## ZrTiCoPd [P4mm], (110) surface, 4.2 Å film
HISS results
WF: 3.74 eV

## CaLa2Pt2 [No. 127], (1 0 0) surface plane, 11.9 Å slab
r2SCAN+SOC results
WF: 2.76 eV